According to HSE06 on r2SCAN geometries, an O atom (neighbours Ga at 1.85 Å (which has 4 O), Ga at 1.87 Å (3 O), Zn at 2.03 Å (4 O); 2.32 Å from the defect) at an O vacancy holding one H (charge -1; as H on metal; the missing O was bonded to 1 In, 1 Ga and 2 Zn; nearest metals Zn at 1.9 Å, Zn at 2.1 Å, In at 2.7 Å, Ga at 2.7 Å and Zn at 3.1 Å) in amorphous-phase InGaZnO4 (remark: such values missed their lab check; a learned potential made the glass; metals trap two of the electrons, and in HSE06 such forms are almost never as stable as charge +1) has a quadrupole coupling C_Q of ¹⁷O of 5.88 MHz and a field-gradient asymmetry η of 0.28.